Task: estimate the r2SCAN meta-GGA result for monoclinic Y₃HfZr₂N₆ in #12.
Answer: mean Bader basin volume (Y) 12.8 Å³, mean Bader basin volume (Hf) 11.2 Å³, mean Bader basin volume (Zr) 11.6 Å³ and mean Bader basin volume (N) 14.0 Å³

Task: estimate the r2SCAN meta-GGA result for Cr4Rh7Pt in P-1.
Answer: mean Bader basin volume (Cr) 10.3 Å³, mean Bader basin volume (Rh) 15.3 Å³ and mean Bader basin volume (Pt) 16.5 Å³

Task: estimate the r2SCAN meta-GGA result for MgZr2Ni2 in P4/mbm.
Answer: mean Bader basin volume (Mg) 7.0 Å³, mean Bader basin volume (Zr) 16.4 Å³ and mean Bader basin volume (Ni) 22.8 Å³

Task: estimate the r2SCAN meta-GGA result for trigonal RhIr₂Si₂ in #164.
Answer: mean Bader basin volume (Rh) 15.2 Å³, mean Bader basin volume (Ir) 19.7 Å³ and mean Bader basin volume (Si) 7.7 Å³